gallium nitride, B-on-N substitution, charge -1, 1 unpaired electron, no free-carrier scattering, 1e20 defects/cm³ by HSE06 (partly with r²SCAN force constants) + T-matrix and Boltzmann transport (remark: the same calculation in r2SCAN missed its lab check on dopants that give free carriers; the defect's scattering is probably a little low; leaves out scattering by the defect's spin or reorientation; the change in the bonds probably reaches beyond the atoms calculated; from a small supercell, whose images affect the defect strongly) -> 300 K lattice thermal conductivity k⊥c 92.9 W m-1 K-1, c-axis lattice thermal conductivity κL at 300 K 94.0 W m-1 K-1
MgO (space group Fm-3m), interstitial As, charge -1, no free-carrier scattering, 1e20 defects/cm³ by HSE06 (partly with r²SCAN force constants) + T-matrix and Boltzmann transport (remark: the same calculation in r2SCAN missed its lab check on dopants that give free carriers; the defect's scattering is probably a little low) -> κL (300 K, boundary MFP 20 nm) 13.0 W m-1 K-1, κL (300 K, boundary MFP 100 nm) 17.9 W m-1 K-1, κL (300 K, boundary MFP 1000 nm) 22.4 W m-1 K-1
β-silicon nitride (space group P6_3/m), Se-on-N substitution, 2c (on the threefold axis) N site, charge -1, no free-carrier scattering, 1e20 defects/cm³, averaged over directions by PBEsol (partly with r²SCAN force constants) + T-matrix and Boltzmann transport (remark: the same calculation in r2SCAN missed its lab check on dopants that give free carriers; the defect's scattering is probably a little low; may not be converged in the phonon mesh; this method makes the pure crystal's conductivity far too high) -> κL (300 K, boundary MFP 20 nm) 15.1 W m-1 K-1, κL (300 K, boundary MFP 100 nm) 26.0 W m-1 K-1, κL (300 K, boundary MFP 1000 nm) 40.7 W m-1 K-1
C (space group Fd-3m), Ir on C's site, charge -1, no free-carrier scattering by PBEsol (partly with r²SCAN force constants) + T-matrix and Boltzmann transport (remark: the same calculation in r2SCAN missed its lab check on dopants that give free carriers; from a small supercell, whose images affect the defect strongly; the force constants are rough) -> phonon thermal conductivity at 300 K and a defect density of 1 × 10¹⁷ cm⁻³ 2270 W m-1 K-1, lattice component of the thermal conductivity at 300 K with 1 × 10¹⁸ defects per cm³ 2050 W m-1 K-1, phonon thermal conductivity at 300 K and a defect density of 1 × 10¹⁹ cm⁻³ 1240 W m-1 K-1, κph (T = 300 K, N_def = 1 × 10²⁰ cm⁻³) 350 W m-1 K-1
ZnInGaO4 (space group R3m), Mn on Zn's site, ordered model, charge +3, 2 unpaired electrons, no free-carrier scattering, averaged over directions by r²SCAN + T-matrix and Boltzmann transport (remark: this method missed its lab check on dopants that give free carriers; the defect's scattering is probably a little low; leaves out scattering by the defect's spin or reorientation; the real, disordered material conducts heat much less well) -> phonon thermal conductivity at 300 K and a defect density of 1 × 10¹⁷ cm⁻³ 24.0 W m-1 K-1, lattice component of the thermal conductivity at 300 K with 1 × 10¹⁸ defects per cm³ 23.7 W m-1 K-1, phonon thermal conductivity at 300 K and a defect density of 1 × 10¹⁹ cm⁻³ 22.1 W m-1 K-1, κph (T = 300 K, N_def = 1 × 10²⁰ cm⁻³) 16.0 W m-1 K-1, 300 K lattice thermal conductivity at a defect density of 1E21 cm-3 8.52 W m-1 K-1
aluminum nitride, W-on-Al substitution, charge +2, 1 unpaired electron, no free-carrier scattering, averaged over directions by r²SCAN + T-matrix and Boltzmann transport (remark: this method missed its lab check on dopants that give free carriers; the defect's scattering is probably a little low; leaves out scattering by the defect's spin or reorientation; rough, as it's largely extrapolated to long waves; the force constants are rough) -> 300 K lattice thermal conductivity at a defect density of 1E21 cm-3 22.1 W m-1 K-1
indium phosphide, C-on-In substitution, charge -1, C relaxed off the site, no free-carrier scattering, 1e20 defects/cm³ by HSE06 (partly with r²SCAN force constants) + T-matrix and Boltzmann transport (remark: the same calculation in r2SCAN missed its lab check on dopants that give free carriers; the defect's scattering is probably a little low; rough, as its electronic state depends on the k-points) -> κ_lat at 300 K with the defect modeled as a pure force-constant perturbation 22.0 W m-1 K-1
alpha-gallium oxide, Cl-on-O substitution, charge +1, no free-carrier scattering, 1e20 defects/cm³, averaged over directions by PBEsol (partly with r²SCAN force constants) + T-matrix and Boltzmann transport (remark: the same calculation in r2SCAN missed its lab check on dopants that give free carriers; the defect's scattering is probably a little low) -> κ_lat at 300 K with the defect modeled as a pure force-constant perturbation 13.9 W m-1 K-1
zinc telluride, Sb-on-Te substitution, charge -1, no free-carrier scattering by HSE06 (partly with r²SCAN force constants) + T-matrix and Boltzmann transport (remark: the same calculation in r2SCAN missed its lab check on dopants that give free carriers; the defect's scattering is probably a little low; the change in the bonds probably reaches beyond the atoms calculated) -> phonon thermal conductivity at 300 K and a defect density of 1 × 10¹⁷ cm⁻³ 17.9 W m-1 K-1, lattice component of the thermal conductivity at 300 K with 1 × 10¹⁸ defects per cm³ 17.9 W m-1 K-1, phonon thermal conductivity at 300 K and a defect density of 1 × 10¹⁹ cm⁻³ 17.9 W m-1 K-1, κph (T = 300 K, N_def = 1 × 10²⁰ cm⁻³) 17.1 W m-1 K-1, 300 K lattice thermal conductivity at a defect density of 1E21 cm-3 13.1 W m-1 K-1
3C-SiC (space group F-43m), F on C's site, charge +2, 1 unpaired electron, no free-carrier scattering, 1e20 defects/cm³ by r²SCAN + T-matrix and Boltzmann transport (remark: this method missed its lab check on dopants that give free carriers; the defect's scattering is probably a little low; leaves out scattering by the defect's spin or reorientation; may not be converged in the phonon mesh; rough, as an atom is too loosely held to be harmonic) -> κL (300 K, boundary MFP 20 nm) 29.3 W m-1 K-1, κL (300 K, boundary MFP 100 nm) 62.0 W m-1 K-1, κL (300 K, boundary MFP 1000 nm) 97.5 W m-1 K-1
bixbyite In2O3 (space group Ia-3), Na on In's site, C2-symmetric In site, charge -2, no free-carrier scattering, 1e20 defects/cm³ by HSE06 (partly with r²SCAN force constants) + T-matrix and Boltzmann transport (remark: the same calculation in r2SCAN missed its lab check on dopants that give free carriers; the defect's scattering is probably a little low; the change in the bonds probably reaches beyond the atoms calculated) -> κL (300 K, boundary MFP 20 nm) 3.53 W m-1 K-1, κL (300 K, boundary MFP 100 nm) 5.74 W m-1 K-1, κL (300 K, boundary MFP 1000 nm) 9.45 W m-1 K-1
gallium phosphide, Cr-on-Ga substitution, charge -1, 4 unpaired electrons, no free-carrier scattering, 1e20 defects/cm³ by HSE06 (partly with r²SCAN force constants) + T-matrix and Boltzmann transport (remark: the same calculation in r2SCAN missed its lab check on dopants that give free carriers; the defect's scattering is probably a little low; leaves out scattering by the defect's spin or reorientation; rough, as its electronic state depends on the k-points) -> κL (300 K, boundary MFP 20 nm) 6.41 W m-1 K-1, κL (300 K, boundary MFP 100 nm) 12.7 W m-1 K-1, κL (300 K, boundary MFP 1000 nm) 19.4 W m-1 K-1